{"formula": "monoclinic TiWTa4C6", "sg": "C2/m", "case": "biaxially strained by -2.4% in the (100) plane", "xc": "r2SCAN meta-GGA", "a-axis length [Å]": 5.497, "b [Å]": 9.170, "unit-cell edge length c [Å]": 5.295, "crystallographic density D_x [g/cm3]": 13.51, "average nearest-neighbor distance ⟨d_NN⟩ [Å]": 2.178, "shortest center-to-vertex distance in the W coordination polyhedron [Å]": 2.190}
{"formula": "rhombohedral WTa4C5", "sg": "R-3m", "case": "biaxially strained by +1.5% in the (0001) plane, cell otherwise fixed", "xc": "r2SCAN meta-GGA", "computed bandgap [eV]": 0.00}
{"formula": "hexagonal VGaC2", "sg": "P63mc", "xc": "RPBE", "remark": "doubtful", "electron band mass [m_0]": 1.35}
{"formula": "hexagonal ZnAu5Pt6", "sg": "P-6m2", "case": "biaxially strained by -0.8% in the (10-10) plane", "xc": "DFT (PBEsol)", "unit-cell edge length c [Å]": 27.80, "crystallographic density D_x [g/cm3]": 19.75, "average nearest-neighbor distance ⟨d_NN⟩ [Å]": 2.721, "shortest center-to-vertex distance in the Pt coordination polyhedron [Å]": 2.594, "maximum first-shell bond length around platinum [Å]": 2.893, "lattice strain perpendicular to the (10-10) planes [%]": 0.788}